First-principles data

hydroxylated m-HfO2(-111) with 2.3 terminal and 2.3 bridging OH groups per nm², band of the symmetric Mo-O stretch of O bonded to Hf and Mo (one mode per cell) at the reacting site before the step O-MoO2Cl* + H2O → O-MoO2(OH)* + HCl (earlier: MoO2Cl2 binds at O-H and loses Cl as HCl), 1.3 nm² surface cell | r²SCAN+rVV10 (remark: not checked against measurements) | IR intensity per cell with the field normal to the surface: 65 km/mol
bare InAs(110), band of the antisymmetric Si-C stretch of CH3 bonded to Si (mixed with the rock of CH3 bonded to Si; one mode per cell) at the reacting site after the step SiMe3(NMe2) → SiMe3* + NMe2*, 1.6 nm² cell | r²SCAN+rVV10 (remark: not checked against measurements; the product may have lower forms) | IR intensity per cell with the field normal to the surface: 0.6 km/mol
a-SiO2 with 4.1 surface OH sites per nm², band of the bend of OH bonded to Si (mixed with the Si-O stretch of OH bonded to Si; motion of the slab's own bonds; the 3rd highest in wavenumber of 3 such; 2 modes per cell) at the reacting site before the step O-H* + SiH3(NiPr2) → O-SiH3* + HNiPr2, 1.5 nm² surface cell | GGA-PBEsol (remark: not checked against measurements; one small patch, and a learned potential made the glass; rough, from few k-points) | IR intensity per cell summed over both in-plane directions: 960 km/mol
AlN(0001), with OH on three in four of the top Al atoms and H2O on the rest, band of the Al-O stretch of OH2 bonded to Al (mixed with the motion of the slab's own bonds; 3 modes per cell), 1.0 nm² cell | r²SCAN+rVV10 (remark: not checked against measurements; the slab has an unscreened polarization field; noisy force constants) | IR intensity per cell with the field normal to the surface: 9.5 km/mol
H-terminated Si(001)-(2×1), band of the bend of GeH bonded to three Si (2 modes per cell) at the reacting site before the step BH3(g) + H* → BH2* + H2(g) (at a surface Ge atom next to Si), 2.4 nm² surface cell | rev-vdW-DF2 (remark: not checked against measurements) | IR intensity per cell with the field normal to the surface: 0.1 km/mol
clean β-Si3N4(0001) surface, band of the symmetric Si-C stretch of CH3 bonded to Si (one mode per cell) at the reacting site after the step SiMe3(NMe2) → SiMe3* + NMe2*, 1.5 nm² surface cell | rev-vdW-DF2 (remark: not checked against measurements; the product may have lower forms) | IR intensity per cell with the field normal to the surface: 1.1 km/mol
amorphous Al2O3 slab bearing 7.2 F atoms per nm² of surface, band of the antisymmetric Al-F stretch of F bonded to two Al (one mode per cell), 1.1 nm² surface cell | r²SCAN+rVV10 (remark: not checked against measurements; one small patch, and a learned potential made the glass; less sure, as it couples to atoms that were held) | IR intensity per cell with the field normal to the surface: 0.9 km/mol
Si0.5Ge0.5(100), with OH on each dimer's Si and H on its Ge, on alternate sides of the row, band of the Si-O stretch of OH bonded to Si (mixed with the bend of OH bonded to Si; motion of the slab's own bonds; the higher in wavenumber of 2 such; 2 modes per cell) at the reacting site before the step O-H* + MoO2Cl2 → O-MoO2Cl* + HCl, 1.2 nm² cell | GGA-PBEsol (remark: not checked against measurements; one random arrangement of the alloy; rough, from few k-points) | IR intensity per cell summed over both in-plane directions: 160 km/mol